Simulation summary

According to HSE06, beryllium incorporated on the gallium sublattice (Be_Ga) in cubic GaSb (lowest-energy configuration for each charge state) (remark: not checked against measurements) has a relaxation volume ΔV_rel of the -1 charge state, Fermi energy at the valence band edge of -16.6 Å^3, a relaxation volume in charge state -1 with the Fermi level at the conduction band minimum of -41.2 Å^3, a change in formation energy per unit tensile biaxial strain in the (001) plane for charge state -1 with the Fermi level at the valence band maximum of 64 meV/% and a dE^f/dε under [110] uniaxial tension, charge state -1, EF = EV of 31 meV/%.

At the PBEsol on rescaled r2SCAN geometries level, an isolated 3.02 nm thick (111) slab of cubic ScAl (space group #221) (thickness 31 atomic layers, two Al-terminated surfaces, T = 300 K, I ∥ [1-21]) (remark: not checked against measurements) shows a ballistic-limit G/W of 9.31 G₀/nm, a G_ballistic/A of 0.241 ×10¹⁵ S/m², a ballistic conductance per unit area normalised by its bulk value of 0.638 and a conductivity normalised by its bulk value at the same constant τ of 0.432.

At the LDA level, tetragonal (P42/nmc) Hf0.5Zr0.5O2 with La on 6.25% of the cation sites and H on 3.12% of the anion sites (stress-free, one quasi-random Hf15Zr15La2O62H2 cell) (remark: the same calculation in r2SCAN+rVV10 missed its lab check; linear only in small fields) shows a mean strain-clamped static permittivity, electronic plus ionic of 43.7, a minimum principal static dielectric constant (clamped, constant strain) of 22.5, an intermediate principal static dielectric constant (strain-clamped) of 50.6 and a largest eigenvalue of the static dielectric tensor at fixed strain of 58.1.

At the rev-vdW-DF2 level, the band of the C-H stretch of CH bonded to two C and Ru (mixed with the antisymmetric C-H stretch of CH3 bonded to C; one mode per cell) at the reacting site after the step O-H* + Ru(EtCp)(dmpd) → O-Ru(dmpd)* + EtCpH (dmpd = 2,4-dimethylpentadienyl) on low-cristobalite SiO₂(101) (single-silanol coverage: 4.9 nm⁻²) (computational cell 1.6 nm² in area) (remark: the product may have lower forms) shows a ⟨d⟩ of the stretching bonds of 1.098 Å.

At the r2SCAN with HSE06 band edges level, platinum incorporated on the lead sublattice (Pt_Pb) in macedonite (PbTiO₃) (optimal growth conditions for doping, Pt at 0 eV and Pb at -1.58 eV on a chemical-potential scale where the pure elements are 0) (remark: not checked against measurements) shows a formation energy at the VBM for charge state +2 of 0.85 eV, a formation energy at the VBM for charge state +1 of 1.02 eV, a formation energy at the VBM for charge state 0 of 1.29 eV and an energy of defect formation with the Fermi level at the gap centre of 1.29 eV.

According to HSE06, Sn on Ga's site near the interface of amorphous Al2O3 on amorphous InGaZnO4 (2.5 Å into the amorphous InGaZnO4 from interface 2) (remark: one site in one model; shallow levels aren't counted) has a charge state stable throughout the band gap of amorphous InGaZnO₄ of 1 e.

According to r2SCAN+rVV10, a shorted capacitor of wurtzite Al0.75Y0.25N (0001) between Co(0001) electrodes (8 cation planes thick, ordered alloy with zigzag chains of the rarer cation, hcp Co strained to fit the film, abrupt single-domain model, at the interface that the polarization points away from) (remark: not checked against measurements) has an areal density of Y(film)–Co(electrode) contacts of 10.7 per nm², a d_min(Y_film–Co_electrode) of 2.82 Å and an average Y(film)–Co(electrode) contact distance of 3.09 Å.

At the LAK on r2SCAN geometries level, an O atom (bonded to 3 Ga; 2.58 Å from the defect) at an O vacancy holding one H (charge -1; as H on metal; the missing O was bonded to 1 In and 2 Ga; nearest metals Ga at 1.3 Å, Ga at 1.8 Å, In at 2.4 Å, Ga at 3.1 Å and Ga at 3.6 Å) in amorphous In-Ga-O with In:Ga = 1:5 (remark: such values missed their lab check; a learned potential made the glass; the structure isn't a minimum in HSE06; it may ionize in a larger cell; metals trap two of the electrons, and in HSE06 such forms are almost never as stable as charge +1) shows a NQCC C_Q for ¹⁷O of 4.43 MHz.